Computed values

Q: What does ωB97M-V//ωB97X-D3(BJ) give for the gas-phase conversion of SnCl2 to Sn(PH2)Cl via protonolysis by PH3 with release of HCl?
A: The H(products) − H(reactants) at 298 K is 93.4 kJ mol⁻¹, the reaction free energy ΔG at 100 °C and 1 bar is 91.0 kJ mol⁻¹, the reaction free energy ΔG at 200 °C and 1 bar is 90.1 kJ mol⁻¹, the reaction free energy ΔG at 300 °C and 1 bar is 89.0 kJ mol⁻¹ and the reaction free energy ΔG at 400 °C and 1 bar is 87.8 kJ mol⁻¹.

Q: What does r²SCAN-D4//ωB97X-D3(BJ) give for the gas-phase reaction between SiH2I2 and atomic O yielding SiHI2 and OH by abstraction?
A: The H(products) − H(reactants) at 298 K is -90.4 kJ mol⁻¹.

Q: What does RPBE//PBE0-D3(BJ) give for the gas-phase reaction IrCl3 → IrCl2 + Cl (remark: not checked against measurements; spin-orbit coupling is treated only roughly)?
A: The 298 K enthalpy of reaction is 252.0 kJ mol⁻¹.

Q: What does ωB97M-V//ωB97X-D3(BJ) give for the gas-phase conversion of Hf(CH3O)3(NH2) to Hf(CH3O)2(NH2)2 via protonolysis by NH3 with release of CH3OH (remark: this method missed its lab check on transition metals' reaction enthalpies)?
A: The H(products) − H(reactants) at 298 K is 71.5 kJ mol⁻¹, the reaction free energy ΔG at 100 °C and 1 bar is 66.8 kJ mol⁻¹, the reaction free energy ΔG at 200 °C and 1 bar is 64.2 kJ mol⁻¹, the reaction free energy ΔG at 300 °C and 1 bar is 61.2 kJ mol⁻¹ and the reaction free energy ΔG at 400 °C and 1 bar is 58.0 kJ mol⁻¹.

Task: estimate the ωB97M-V//ωB97X-D3(BJ) result for the gas-phase protolysis IrCl(CO)3 + HN(CH3)2 → Ir(N(CH3)2)(CO)3 + HCl (remark: this method missed its lab check on transition metals' reaction enthalpies).
Answer: H(products) − H(reactants) at 298 K 101.1 kJ mol⁻¹, reaction free energy ΔG at 100 °C and 1 bar 112.5 kJ mol⁻¹, reaction free energy ΔG at 200 °C and 1 bar 115.6 kJ mol⁻¹, reaction free energy ΔG at 300 °C and 1 bar 118.5 kJ mol⁻¹ and reaction free energy ΔG at 400 °C and 1 bar 121.3 kJ mol⁻¹

Task: estimate the PBE0-D3(BJ)//ωB97X-D3(BJ) result for the exchange reaction HfI4(g) + Zn(C2H5)2(g) → Hf(C2H5)I3(g) + Zn(C2H5)I(g) (remark: not checked against measurements).
Answer: H(products) − H(reactants) at 298 K -10.0 kJ mol⁻¹

Q: What does PBE0-D3(BJ)//ωB97X-D3(BJ) give for the gas-phase abstraction pathway from SiH2I2 + NH2 to SiHI2 + NH3?
A: The H(products) − H(reactants) at 298 K is -90.6 kJ mol⁻¹.

Q: What does PW6B95-D3(BJ)//ωB97X-D3(BJ) give for the gas-phase protolysis Ni(CH2CHCH2)Cp + HN(CH3)2 → Ni(N(CH3)2)Cp + CH3CHCH2 (remark: the same calculation in ωB97M-V missed its lab check on transition metals' reaction enthalpies)?
A: The H(products) − H(reactants) at 298 K is 34.3 kJ mol⁻¹.

Task: estimate the r²SCAN-D4//ωB97X-D3(BJ) result for the gas-phase reaction between SiCl(CH3)3 and atomic Br yielding SiCl(CH2)(CH3)2 and HBr by abstraction.
Answer: H(products) − H(reactants) at 298 K 42.7 kJ mol⁻¹

Task: estimate the ωB97M-V//ωB97X-D3(BJ) result for the gas-phase abstraction pathway from W(CH3)6 + OH to W(CH2)(CH3)5 + H2O (remark: this method missed its lab check on transition metals' reaction enthalpies; a species has a lower, rearranged form).
Answer: H(products) − H(reactants) at 298 K -84.2 kJ mol⁻¹, reaction free energy ΔG at 100 °C and 1 bar -95.1 kJ mol⁻¹, reaction free energy ΔG at 200 °C and 1 bar -97.7 kJ mol⁻¹, reaction free energy ΔG at 300 °C and 1 bar -100.3 kJ mol⁻¹ and reaction free energy ΔG at 400 °C and 1 bar -102.9 kJ mol⁻¹

Q: What does PBE0-D3(BJ)//ωB97X-D3(BJ) give for the gas-phase conversion of MoCl5 to Mo(CH3CH2O)Cl4 via protonolysis by CH3CH2OH with release of HCl (remark: the same calculation in ωB97M-V missed its lab check on transition metals' reaction enthalpies)?
A: The H(products) − H(reactants) at 298 K is -45.6 kJ mol⁻¹.

Q: What does ωB97M-V//ωB97X-D3(BJ) give for the gas-phase abstraction by OH from V(N(CH3)2)4, giving V(CH3NCH2)(N(CH3)2)3 + H2O (remark: this method missed its lab check on transition metals' reaction enthalpies; a ground state's spin is unsure)?
A: The H(products) − H(reactants) at 298 K is -167.6 kJ mol⁻¹, the reaction free energy ΔG at 100 °C and 1 bar is -180.0 kJ mol⁻¹, the reaction free energy ΔG at 200 °C and 1 bar is -182.9 kJ mol⁻¹, the reaction free energy ΔG at 300 °C and 1 bar is -185.7 kJ mol⁻¹ and the reaction free energy ΔG at 400 °C and 1 bar is -188.3 kJ mol⁻¹.

Task: estimate the r²SCAN-D4//ωB97X-D3(BJ) result for the gas-phase abstraction pathway from Al(C2H5)3 + NH2 to Al(CH3CH)(C2H5)2 + NH3.
Answer: H(products) − H(reactants) at 298 K -63.5 kJ mol⁻¹

Q: What does PW6B95-D3(BJ)//ωB97X-D3(BJ) give for the gas-phase addition reaction between MoO2(acac)2 and HCHO that gives Mo(HCOO)(acac)2(OH) (acac: acetylacetonate) (remark: not checked against measurements)?
A: The H(products) − H(reactants) at 298 K is -102.0 kJ mol⁻¹.

Q: What does PBE0-D3(BJ)//ωB97X-D3(BJ) give for the gas-phase reaction HfCp2Cl2 + cyclo[OSiH2OSiH2OSiH2] → Hf(OSiH2OSiH2OSiH2(cyclo[CHCHCHCHCH]))CpCl2 (second reactant: a molecular model of a siloxane ring of three Si; surface modeled: silica) (remark: not checked against measurements)?
A: The H(products) − H(reactants) at 298 K is 29.2 kJ mol⁻¹.

Task: estimate the PW6B95-D3(BJ)//ωB97X-D3(BJ) result for the gas-phase protolysis In(CH3)3 + H2O2 → In(CH3)2(OOH) + CH4.
Answer: H(products) − H(reactants) at 298 K -85.5 kJ mol⁻¹

Q: What does r²SCAN-D4//ωB97X-D3(BJ) give for the gas-phase ligand exchange Ir(Me-amd)(CO)2 + AlCl3 → IrCl(CO)2 + Al(Me-amd)Cl2 (Me-amd: N,N'-dimethylacetamidinate) (remark: not checked against measurements)?
A: The H(products) − H(reactants) at 298 K is -7.0 kJ mol⁻¹.

Task: estimate the PW6B95-D3(BJ)//ωB97X-D3(BJ) result for the gas-phase protolysis WO2Cl2 + CH3C(O)OH → WO2(CH3C(O)O)Cl + HCl (remark: the same calculation in ωB97M-V missed its lab check on transition metals' reaction enthalpies).
Answer: H(products) − H(reactants) at 298 K 1.5 kJ mol⁻¹

Task: estimate the r²SCAN-D4//ωB97X-D3(BJ) result for the gas-phase ligand exchange Ir(cod)Cp + AlH3 → IrH(cod) + AlH2Cp (cod: 1,5-cyclooctadiene) (remark: not checked against measurements).
Answer: H(products) − H(reactants) at 298 K 128.1 kJ mol⁻¹

Task: estimate the ωB97M-V//ωB97X-D3(BJ) result for the insertion reaction WBr5 + GeH2 → W(GeH2Br)Br4 in the gas phase (remark: this method missed its lab check on transition metals' reaction enthalpies; strong spin-orbit coupling is left out; the bond is only partly broken in the product).
Answer: H(products) − H(reactants) at 298 K -201.2 kJ mol⁻¹, reaction free energy ΔG at 100 °C and 1 bar -137.6 kJ mol⁻¹, reaction free energy ΔG at 200 °C and 1 bar -120.2 kJ mol⁻¹, reaction free energy ΔG at 300 °C and 1 bar -102.9 kJ mol⁻¹ and reaction free energy ΔG at 400 °C and 1 bar -85.7 kJ mol⁻¹

Task: estimate the PW6B95-D3(BJ)//ωB97X-D3(BJ) result for the gas-phase abstraction Ti(N(CH3)2)2Cl2 + H → Ti(CH3NCH2)(N(CH3)2)Cl2 + H2 (remark: the same calculation in ωB97M-V missed its lab check on transition metals' reaction enthalpies).
Answer: H(products) − H(reactants) at 298 K -114.3 kJ mol⁻¹

Q: What does PBE0-D3(BJ)//ωB97X-D3(BJ) give for the gas-phase conversion of WH2(O)F2 to WH3(O)F via protonolysis by H2 with release of HF (remark: the same calculation in ωB97M-V missed its lab check on transition metals' reaction enthalpies)?
A: The H(products) − H(reactants) at 298 K is 74.0 kJ mol⁻¹.

Q: What does ωB97M-V//ωB97X-D3(BJ) give for the gas-phase conversion of RuCl4 to RuCl3I via protonolysis by HI with release of HCl (remark: this method missed its lab check on transition metals' reaction enthalpies; a ground state's spin is unsure)?
A: The H(products) − H(reactants) at 298 K is -34.2 kJ mol⁻¹, the reaction free energy ΔG at 100 °C and 1 bar is -36.4 kJ mol⁻¹, the reaction free energy ΔG at 200 °C and 1 bar is -36.8 kJ mol⁻¹, the reaction free energy ΔG at 300 °C and 1 bar is -37.1 kJ mol⁻¹ and the reaction free energy ΔG at 400 °C and 1 bar is -37.5 kJ mol⁻¹.

Task: estimate the ωB97M-V//ωB97X-D3(BJ) result for the exchange reaction GaH2(C2H5)(g) + BH3(g) → GaH3(g) + BH2CH2CH3(g) (remark: not checked against measurements).
Answer: H(products) − H(reactants) at 298 K -30.3 kJ mol⁻¹, reaction free energy ΔG at 100 °C and 1 bar -32.3 kJ mol⁻¹, reaction free energy ΔG at 200 °C and 1 bar -32.9 kJ mol⁻¹, reaction free energy ΔG at 300 °C and 1 bar -33.4 kJ mol⁻¹ and reaction free energy ΔG at 400 °C and 1 bar -34.0 kJ mol⁻¹

Task: estimate the ωB97M-V//ωB97X-D3(BJ) result for gas-phase protolytic ligand exchange between Ti(CH3)Cl3 and CH3CH(CH3)OH forming Ti(CH3CH(CH3)O)(CH3)Cl2 and HCl (remark: this method missed its lab check on transition metals' reaction enthalpies).
Answer: H(products) − H(reactants) at 298 K -14.9 kJ mol⁻¹, reaction free energy ΔG at 100 °C and 1 bar -8.2 kJ mol⁻¹, reaction free energy ΔG at 200 °C and 1 bar -5.4 kJ mol⁻¹, reaction free energy ΔG at 300 °C and 1 bar -2.6 kJ mol⁻¹ and reaction free energy ΔG at 400 °C and 1 bar 0.3 kJ mol⁻¹

Task: estimate the r²SCAN-D4//ωB97X-D3(BJ) result for the gas-phase conversion of Ru(dmbd)(CO)2 into RuH(dmbd)Br(CO)2 through oxidative addition of HBr (dmbd: 2,3-dimethylbutadiene) (remark: the same calculation in ωB97M-V missed its lab check on transition metals' reaction enthalpies; the path may end in a higher isomer of the product).
Answer: H(products) − H(reactants) at 298 K -100.0 kJ mol⁻¹

Q: What does PW6B95-D3(BJ)//ωB97X-D3(BJ) give for the gas-phase abstraction B(CH3)3 + CH3 → B(CH2)(CH3)2 + CH4?
A: The H(products) − H(reactants) at 298 K is -40.6 kJ mol⁻¹.

Task: estimate the ωB97M-V//ωB97X-D3(BJ) result for the exchange reaction SnCl2(g) + Al(C2H5)3(g) → Sn(C2H5)Cl(g) + Al(C2H5)2Cl(g) (remark: not checked against measurements).
Answer: H(products) − H(reactants) at 298 K -21.9 kJ mol⁻¹, reaction free energy ΔG at 100 °C and 1 bar -26.2 kJ mol⁻¹, reaction free energy ΔG at 200 °C and 1 bar -27.5 kJ mol⁻¹, reaction free energy ΔG at 300 °C and 1 bar -28.9 kJ mol⁻¹ and reaction free energy ΔG at 400 °C and 1 bar -30.3 kJ mol⁻¹

Q: What does r²SCAN-D4//ωB97X-D3(BJ) give for the gas-phase abstraction Rh(EtCp)(CO)2 + NH2 → Rh(cyclo[C(CHCH3)CHCHCHCH])(CO)2 + NH3 (remark: the same calculation in ωB97M-V missed its lab check on transition metals' reaction enthalpies)?
A: The H(products) − H(reactants) at 298 K is -88.4 kJ mol⁻¹.

Task: estimate the ωB97M-V//ωB97X-D3(BJ) result for the gas-phase protolysis Co(tmeda)Cl2 + (CH3)2NNH2 → Co(CH3N(CH3)NH)(tmeda)Cl + HCl (tmeda: tetramethylethylenediamine) (remark: this method missed its lab check on transition metals' reaction enthalpies).
Answer: H(products) − H(reactants) at 298 K 114.0 kJ mol⁻¹, reaction free energy ΔG at 100 °C and 1 bar 127.5 kJ mol⁻¹, reaction free energy ΔG at 200 °C and 1 bar 131.6 kJ mol⁻¹, reaction free energy ΔG at 300 °C and 1 bar 135.6 kJ mol⁻¹ and reaction free energy ΔG at 400 °C and 1 bar 139.6 kJ mol⁻¹

Task: estimate the PBE0-D3(BJ)//ωB97X-D3(BJ) result for the formation of Nb(N(CH3)2)Br4 and Al(N(CH3)2)2Br from NbBr5 and Al(N(CH3)2)3 via gas-phase ligand exchange (remark: not checked against measurements).
Answer: H(products) − H(reactants) at 298 K -88.8 kJ mol⁻¹

Task: estimate the PBE0-D3(BJ)//ωB97X-D3(BJ) result for the gas-phase reaction Mo(CO)5 + Si(OH)(CH3)(OSiH3)2 → MoH(OSi(CH3)(OSiH3)2)(CO)5 (second reactant: a molecular model of a silanol beside a methyl; surface modeled: a low-k organosilicate) (remark: not checked against measurements; the path may end in a higher isomer of the product).
Answer: H(products) − H(reactants) at 298 K -6.1 kJ mol⁻¹